First-principles data

We ran r2SCAN, against HSE06's band edges on Cr on Ge's site in Ge3N4 (P31c) and found that its donor ionisation energy (E_C − E_D) is 2.79 eV, its acceptor level above the VBM is 3.15 eV and its trap depth of the deepest defect level, relative to the nearest band edge is 1.00 eV.

When the Ga interstitial in β-SiB3 is calculated with a hydrogen-like model (on r2SCAN's band mass) (remark: a hydrogen-like estimate), the donor ionisation energy (E_C − E_D) is 0.05 eV.

When the Mg interstitial in wurtz-stannite CdAg2SiS4 is calculated with r2SCAN, against HSE06's band edges, the donor ionisation energy (E_C − E_D) is 0.44 eV and the trap depth of the deepest defect level, relative to the nearest band edge is 0.47 eV.

We ran r2SCAN+rVV10, against HSE06's band edges on the F interstitial in Bi2Te3 (C2/m) and found that its donor ionisation energy (E_C − E_D) is 0.25 eV, its acceptor level above the VBM is 0.29 eV and its trap depth of the deepest defect level, relative to the nearest band edge is 0.25 eV.

When Ge-site Fe in β-GeS2 is calculated with r2SCAN+rVV10, against HSE06's band edges, the donor ionisation energy (E_C − E_D) is 3.33 eV, the acceptor level above the VBM is 1.34 eV and the trap depth of the deepest defect level, relative to the nearest band edge is 1.34 eV.

We ran r2SCAN+rVV10, against HSE06's band edges on interstitial Na in cinnabar (HgS) (P3221) and found that its donor ionisation energy (E_C − E_D) is 0.30 eV, its acceptor level above the VBM is 1.92 eV and its trap depth of the deepest defect level, relative to the nearest band edge is 0.30 eV.

We ran a hydrogen-like model (on r2SCAN's band mass) on the Al interstitial in Mg2GeSiN4 (Pmn2_1) (remark: a hydrogen-like estimate) and found that its donor ionisation energy (E_C − E_D) is 0.06 eV.

We ran r2SCAN+rVV10, against HSE06's band edges on Sn-site B in SnMgAsP (I2_12_12_1) and found that its donor ionisation energy (E_C − E_D) is 1.41 eV, its acceptor level above the VBM is 0.30 eV and its trap depth of the deepest defect level, relative to the nearest band edge is 0.30 eV.

When Hg-site Rh in In2HgCu2S5 (Cm) is calculated with r2SCAN, against HSE06's band edges, the donor ionisation energy (E_C − E_D) is 0.47 eV, the trap depth of the deepest defect level, relative to the nearest band edge is 0.27 eV, the defect-related photoluminescence (PL) peak energy is 0.29 eV and the classical barrier for nonradiative carrier capture is 0.11 eV.

We ran r2SCAN, against HSE06's band edges on Ti-site Sb in Ti2Sc2O7 (C2/m) and found that its donor ionisation energy (E_C − E_D) is 1.68 eV, its acceptor level above the VBM is 3.75 eV and its trap depth of the deepest defect level, relative to the nearest band edge is 1.68 eV.

We ran r2SCAN, against HSE06's band edges on interstitial F in wurtzite GaN (P63mc) and found that its donor ionisation energy (E_C − E_D) is 2.62 eV, its acceptor level above the VBM is 0.57 eV and its trap depth of the deepest defect level, relative to the nearest band edge is 0.57 eV.

We ran r2SCAN, against HSE06's band edges on the Cl interstitial in ordered Mg0.25Cd0.75O (P-43m) and found that its donor ionisation energy (E_C − E_D) is 0.31 eV and its trap depth of the deepest defect level, relative to the nearest band edge is 0.31 eV.